{"compound": "AlAu2Pa(110) surface", "space_group": "Fm-3m, #225", "method": "RPBE", "ΔE_ads(CO) at the RPBE level [eV]": -2.14}
{"compound": "Ba2Rh5B4", "space_group": "Fmmm", "system": "(010) surface", "method": "RPBE", "ΔE_ads(CO) at the RPBE level [eV]": -2.23}